Calculated properties

Q: What does r²SCAN on r²SCAN+rVV10 geometries give for the reaction Si-N + HF → Si-F + H-N of one molecule with one Si-N bond in SiN:H (amorphous, H content 20 at.%, model Si44N62H26) (at one representative 1.76 Å Si–N bond, attacked Si coordinated by 4 N, leaving N by 1 H and 2 Si at 103° and 121° to that bond) (remark: not checked against measurements; the glass is a bond-switching model)?
A: The insertion energy of the intact molecule from the gas phase to a site beside the bond in the empty glass is 0.01 eV.

Q: What does r²SCAN on r²SCAN+rVV10 geometries give for the reaction Si-H + HBr → Si-Br + H2 of one molecule with one Si-H bond in amorphous hydrogenated silicon carbonitride (a-SiCN:H) containing 39 at.% hydrogen (Si36N22C28H54 model) (one typical site, r(Si–H) = 1.47 Å, CN of attacked Si = 1 H + 3 N, CN of leaving H = 1 Si) (remark: not checked against measurements; the glass is a bond-switching model)?
A: The insertion energy of the intact molecule from the gas phase to a site beside the bond in the empty glass is -0.26 eV.